R8 germanium by DFT-LDA -> density of states within about 0.2 eV of the Fermi level 0.137 states/eV per atom
InBP2 (R3m), -3.6% biaxial strain in the (0001) plane by DFT-LDA -> density of states within about 0.2 eV of the Fermi level 0.256 states/eV per atom, mean Fermi velocity 5.472 10⁵ m/s, mean in-plane stress, positive in tension -3.681 GPa
GeSn5 (P3m1), -4.5% uniaxial strain along [0001] by DFT-LDA -> density of states within about 0.2 eV of the Fermi level 0.112 states/eV per atom
cupric selenide (CuSe) (P4<sub>2</sub>/mmc) by DFT (PBE) -> density of states within about 0.2 eV of the Fermi level 0.361 states/eV per atom, mean Fermi velocity 7.180 10⁵ m/s
WMoGeSi3 (P4mm) by DFT-LDA -> density of states within about 0.2 eV of the Fermi level 0.100 states/eV per atom
VMnC<sub>2</sub> (P-6m2) by DFT (PBE) -> density of states within about 0.2 eV of the Fermi level 0.347 states/eV per atom
Sn<sub>2</sub>V (P6<sub>4</sub>22) by DFT (PBE) -> density of states within about 0.2 eV of the Fermi level 0.675 states/eV per atom, spin polarisation near the Fermi level 24.46 %, largest spin moment on one atom 0.654 μB
rhombohedral ZnGeS₂ (R3̄m) by DFT-LDA -> density of states within about 0.2 eV of the Fermi level 0.097 states/eV per atom
WNbTaC<sub>3</sub> (P3m1), -1.5% biaxial strain in the (0001) plane, other dimensions held by optB86b-vdW -> density of states within about 0.2 eV of the Fermi level 0.400 states/eV per atom
GaAgLa<sub>2</sub> (P4/mmm), at 6 GPa by PW91 -> density of states within about 0.2 eV of the Fermi level 0.857 states/eV per atom
simple cubic elemental silicon, at 10 GPa by DFT (PBEsol) -> density of states within about 0.2 eV of the Fermi level 0.396 states/eV per atom, mean Fermi velocity 13.38 10⁵ m/s, shear modulus (Hill average) 26.86 GPa, Young's modulus (Hill average) 76.02 GPa, elastic constant C11 322.7 GPa, elastic constant C12 63.03 GPa; vs lab value: Si (Fd-3m) at ambient pressure: shear modulus 65 GPa (single crystal, approximate), Young's modulus 161 GPa (polycrystal, polysilicon)
CrSSe (P3m1), -4.5% biaxial strain in the (0001) plane by DFT-LDA -> density of states within about 0.2 eV of the Fermi level 0.781 states/eV per atom, mean Fermi velocity 2.460 10⁵ m/s, spin polarisation near the Fermi level 67.71 %, largest spin moment on one atom 2.122 μB